| Compound | Space group | System | Theory | Remark | Result |
|---|---|---|---|---|---|
| CuFeC2O6 | No. 148 | (0001) biaxial strain, ε∥ = -2.25%, ε⊥ = 0 | B3LYP | - | calculated band gap Eg 0.8 eV |
| ScGaO3 | No. 161 | uniaxially strained by -3% along [0001] | PBEsol | - | electron band mass 0.51 mₑ |
| Na2La2Sb2O | No. 44 | - | PBE+D3(BJ) | - | calculated band gap Eg 0.0 eV |
| TiTaAl2 | No. 47 | P = 6 GPa | EAM (force field) | doubtful: it relaxed to a cell whose proportions differ from the given one's by over 8% | min. optical phonon freq. at Γ (imag. as negative) -63.64 1/cm |
| Pt4Zn3Ga3 | No. 10 | - | PBE | - | minimum distance from Pt to its nearest neighbors 2.498 angstrom; distance from Pt to its farthest first-shell neighbor 3.069 angstrom |
| In2PAs | No. 115 | P = 1 GPa | PBEsol | - | min. optical phonon freq. at Γ (imag. as negative) 53.69 1/cm |
| CdZnSe2 | No. 186 | -3% equibiaxial strain in (0001) | PET-OMat-S (machine-learned potential) | - | strain energy 13.93 meV per atom; avg. in-plane stress (+ = tension) -2.892 GPa |
| PdGa2Si2 | No. 164 | - | PET-OMAD-S (machine-learned potential) | - | K0 77 GPa |